According to r2SCAN, Si: the Si(001) surface with 1 As, 2 P and 2 H added, structure 1d59ef has an energy from the start of -0.19 eV.
According to PBEsol, HfO2: monoclinic HfO2 with 2 Al added, and 2 Hf and 1 O removed, structure 06f1b6 has an energy from the start of -0.79 eV.